Computed values

Crystal & Symmetry & System & Theory & Remark & Result \\
\hline
Ta3Nb4 & I4/mmm & - & PET-OMAD-S (machine-learned potential) & without LO-TO splitting & top optical phonon 193 cm⁻¹ \\
monoclinic Y2O3 & C2/m & +1.5% uniaxial strain along [100] & r2SCAN & - & energy relative to the unstrained cell 1.295 meV/atom; uniaxial stress, positive in tension 2.025 GPa \\